{"formula": "AuCu2Ca2", "sg": "C2/m, monoclinic", "xc": "r2SCAN", "remark": "metallic, and in good metals electrons carry most of the heat", "bulk-to-shear modulus ratio": 2.39, "v_l [km s⁻¹]": 3.72, "transverse sound velocity [km s⁻¹]": 1.93, "average acoustic velocity [km s⁻¹]": 2.16, "Debye characteristic temperature [K]": 230, "minimum lattice thermal conductivity [W/m·K]": 0.54}